evGW0@r²SCAN gives ordered Mg0.25Cd0.25Hg0.25Zn0.25S in No. 6 a theoretical minimum vertical band gap of 2.494 eV. GLLB-SC predicts that reidite-type HfSiO4 (+2.4% (110) biaxial strain) has a theoretical minimum vertical band gap of 7.948 eV.